First-principles data

With LDA, we obtain for BaSrSn (F-43m) a formation energy of -0.6 eV/atom.
Calculations on cubic TiTaW$_{2}$ (F-43m) with rVV10 yield a volume of 17 Å³/atom.
Calculations on orthorhombic NbCrCo (Imma) (12 GPa) with HSE06 (remark: without LO-TO splitting) yield a highest zone-center phonon frequency of 358 cm-1.
With PBEsol, we obtain for tetragonal Ta$_{5}$Mo (P4/mmm) a density of states within about 0.2 eV of the Fermi level of 1.100 states/eV per atom.
Calculations on cubic ScZrRhCu (F-43m) ((001) plane strained biaxially by +2.25%) with PET-OMAD-S (machine-learned potential) yield a lowest optical phonon at the zone centre (negative if imaginary) of 63.21 cm⁻¹.
With PBEsol, we obtain for orthorhombic IrSi$_{2}$ (Cmce) a density of states within about 0.4 eV of the Fermi level of 0.244 states/eV per atom, a shear modulus (Hill average) of 83.75 GPa, a Young's modulus (Hill average) of 221.8 GPa, a Poisson's ratio (Hill average) of 0.324, a longitudinal speed of sound in a polycrystal of 5.853 km/s and a transverse speed of sound in a polycrystal of 2.985 km/s.
With r2SCAN, we obtain for pyrochlore lutetium titanate ((001) plane strained biaxially by +1%) (remark: without LO-TO splitting) a highest zone-center phonon frequency of 795 cm-1.
With TPSS, we obtain for FeCo2Ga (Fm-3m) a density of states within about 0.2 eV of the Fermi level of 0.248 states/eV per atom, a mean Fermi velocity of 6.611 10⁵ m/s, a spin polarisation near the Fermi level of 71.21 % and a largest spin moment on one atom of 2.743 μB.
Calculations on Ag2BeI4 (#121) with rSCAN (remark: doubtful: it includes the strain energy of another functional's geometry) yield a formation energy of -0.6 eV/atom.
With MS-PBEl, we obtain for tetragonal YZr$_{2}$Rh (P4mm) a density of states within about 0.2 eV of the Fermi level of 1.224 states/eV per atom and a mean Fermi velocity of 2.557 10⁵ m/s.
With r2SCAN, we obtain for tetragonal Sc$_{3}$InN$_{4}$ (I4/mmm) (3 GPa) a volume of 12 Å³/atom.
Calculations on cubic MgHfRuPt (F-43m) with HSE06 yield a density of states within about 0.2 eV of the Fermi level of 0.070 states/eV per atom, a shear modulus (Hill average) of 101.2 GPa, a Young's modulus (Hill average) of 255.8 GPa, an elastic constant C11 of 310.2 GPa, an elastic constant C12 of 116.5 GPa and an elastic constant C44 of 104.2 GPa.
Calculations on orthorhombic GaAl$_{2}$P$_{3}$ (Imm2) with r2SCAN yield a volume of 20 Å³/atom.
Calculations on monoclinic Cu$_{2}$HgSiSTe$_{3}$ (Cm) with PET-OMat-S (machine-learned potential) yield a shear modulus (Hill average) of 22.32 GPa, a Young's modulus (Hill average) of 58.17 GPa, a highest zone-centre vibration of the computed cell of 426.9 cm⁻¹, a Poisson's ratio (Hill average) of 0.303, a longitudinal speed of sound in a polycrystal of 3.602 km/s and a transverse speed of sound in a polycrystal of 1.915 km/s.
Calculations on BaCuSi (P-6m2) with HSE06 yield a density of states within about 0.2 eV of the Fermi level of 0.431 states/eV per atom and a mean Fermi velocity of 5.976 10⁵ m/s.
With LDA (VWN), we obtain for hexagonal YPtAl (P-62m) a calculated band gap of 0.0 eV.